DFT results

- orthorhombic GaInNb (space group Cmcm): PET-OMAD-S (machine-learned potential) arithmetic mean of the Voigt and Reuss shear moduli 58.13 GPa, isotropic Young's modulus in the Voigt–Reuss–Hill (VRH) scheme 150.1 GPa, polycrystalline Poisson's ratio ν (Hill average) 0.291, longitudinal wave velocity of the polycrystalline aggregate 4.812 km/s, transverse sound velocity vt of the polycrystalline aggregate 2.613 km/s, Debye temperature derived from elastic moduli 330.9 K
- triclinic RuLiCl6 (space group P-1): r2SCAN arithmetic mean of the Voigt and Reuss shear moduli 11.65 GPa, isotropic Young's modulus in the Voigt–Reuss–Hill (VRH) scheme 29.06 GPa, maximum site-projected spin moment 1.817 μ_B, polycrystalline Poisson's ratio ν (Hill average) 0.247, longitudinal wave velocity of the polycrystalline aggregate 3.418 km/s, transverse sound velocity vt of the polycrystalline aggregate 1.981 km/s
- trigonal TiTa2Si2C5 (space group P3m1): PET-OMAD-S (machine-learned potential) arithmetic mean of the Voigt and Reuss shear moduli 82.69 GPa, isotropic Young's modulus in the Voigt–Reuss–Hill (VRH) scheme 217.6 GPa, elastic stiffness coefficient c11 329.2 GPa, elastic stiffness coefficient c12 117.4 GPa, elastic stiffness coefficient c13 127.9 GPa, elastic stiffness coefficient c33 372.8 GPa
- tetragonal AlZn3La (space group I4mm): MACE-MPA-0 (machine-learned potential) arithmetic mean of the Voigt and Reuss shear moduli 34.30 GPa, isotropic Young's modulus in the Voigt–Reuss–Hill (VRH) scheme 87.91 GPa, elastic stiffness coefficient c11 117.7 GPa, elastic stiffness coefficient c12 25.82 GPa, elastic stiffness coefficient c13 56.44 GPa, elastic stiffness coefficient c33 91.13 GPa